Computed values

compound; method; remark; result
non-crystalline WNiTaP (atomic ratio W:Ni:Ta:P = 30:25:20:25); r²SCAN; "a learned potential made the glass; this method failed its lab check"; "total thermal conductivity (100 K) 1.64 W/(m K); total thermal conductivity (150 K) 2.31 W/(m K); total thermal conductivity (200 K) 2.95 W/(m K); total thermal conductivity (250 K) 3.58 W/(m K); total thermal conductivity (400 K) 5.46 W/(m K); total thermal conductivity (500 K) 6.74 W/(m K)"
non-crystalline NiW; r²SCAN; "a learned potential made the glass; this method failed its lab check"; "total thermal conductivity (100 K) 2.26 W/(m K); total thermal conductivity (150 K) 3.22 W/(m K); total thermal conductivity (200 K) 4.14 W/(m K); total thermal conductivity (250 K) 5.04 W/(m K); total thermal conductivity (400 K) 7.74 W/(m K); total thermal conductivity (500 K) 9.55 W/(m K)"
non-crystalline WZrAlCu (atomic ratio W:Zr:Al:Cu = 53:28:14:5); r²SCAN; "a learned potential made the glass; this method failed its lab check"; total thermal conductivity (600 K) 9.44 W/(m K)
non-crystalline NiTa; r²SCAN; "a learned potential made the glass; some cells are partly ordered; this method failed its lab check"; "total thermal conductivity (100 K) 1.94 W/(m K); total thermal conductivity (150 K) 2.76 W/(m K); total thermal conductivity (200 K) 3.56 W/(m K); total thermal conductivity (250 K) 4.34 W/(m K); total thermal conductivity (400 K) 6.69 W/(m K); total thermal conductivity (500 K) 8.27 W/(m K)"
non-crystalline NiWIrB (atomic ratio Ni:W:Ir:B = 50:24:14:12); r²SCAN; "a learned potential made the glass; this method failed its lab check"; "total thermal conductivity (100 K) 2.11 W/(m K); total thermal conductivity (150 K) 3.01 W/(m K); total thermal conductivity (200 K) 3.88 W/(m K); total thermal conductivity (250 K) 4.73 W/(m K); total thermal conductivity (400 K) 7.29 W/(m K); total thermal conductivity (500 K) 9.00 W/(m K)"
non-crystalline WMo (atomic ratio W:Mo = 76:24); r²SCAN; "a learned potential made the glass; some cells are partly ordered; this method failed its lab check"; "total thermal conductivity (100 K) 2.45 W/(m K); total thermal conductivity (150 K) 3.49 W/(m K); total thermal conductivity (200 K) 4.49 W/(m K); total thermal conductivity (250 K) 5.49 W/(m K); total thermal conductivity (400 K) 8.54 W/(m K); total thermal conductivity (500 K) 10.6 W/(m K)"
glassy MoTiN (atomic ratio Mo:Ti:N = 58:9:33); r²SCAN; "a learned potential made the glass; some cells are partly ordered; this method failed its lab check"; "total thermal conductivity (100 K) 1.79 W/(m K); total thermal conductivity (150 K) 2.53 W/(m K); total thermal conductivity (200 K) 3.23 W/(m K); total thermal conductivity (250 K) 3.92 W/(m K); total thermal conductivity (400 K) 5.98 W/(m K); total thermal conductivity (500 K) 7.40 W/(m K)"
non-crystalline NiTiB (atomic ratio Ni:Ti:B = 50:28:22); r²SCAN; "a learned potential made the glass; this method failed its lab check"; total thermal conductivity (600 K) 7.95 W/(m K)